Task: estimate the r2SCAN+rVV10 result for ScZrSb2 [R-3m].
Answer: average Bader volume of Sc 12.1 Å^3, average Bader volume of Zr 16.3 Å^3 and average Bader volume of Sb 35.4 Å^3